DFT results

an isolated pair of neutral N and Xe atoms, lowest electronic state found, relative to the separate atoms; scalar-relativistic PBE0 (remark: not checked against measurements); interaction energy (0.5 Å apart): 787.8 eV; interaction energy (0.6 Å apart): 451.4 eV; interaction energy (0.7 Å apart): 275.2 eV; interaction energy (0.8 Å apart): 176.3 eV; interaction energy (0.9 Å apart): 115.6 eV; interaction energy (1 Å apart): 73.83 eV
two-atom system of uncharged Li and Bi in free space, lowest electronic state found, relative to the separated-atom limit; scalar-relativistic r2SCAN (remark: not checked against measurements); interaction energy (0.125 Å apart): 10164.4 eV; interaction energy (0.15 Å apart): 7210.3 eV; interaction energy (0.2 Å apart): 4024.4 eV; interaction energy (0.25 Å apart): 2505.6 eV; interaction energy (0.3 Å apart): 1666.6 eV; interaction energy (0.35 Å apart): 1148.6 eV